Calculated properties

At the r²SCAN+rVV10 with HSE06 band edges level, hexagonal InN (11-20) on tetragonal AlInP2 (100) [zincblende (110)] shows a VBO (InN − AlInP2) of -1.09 eV and a CBO (InN − AlInP2) of -2.60 eV.